Computed values

## TaCo2Al3 in P4/mmm
r²SCAN results
stiffness matrix element C33: 273.5 GPa
stiffness matrix element C44: 150.0 GPa
Voigt-Reuss-Hill Poisson ratio ν_VRH: 0.238
longitudinal sound velocity vl (polycrystalline): 6.485 km/s
speed of sound (shear waves, polycrystal): 3.802 km/s
Debye characteristic temperature from elastic data: 534.2 K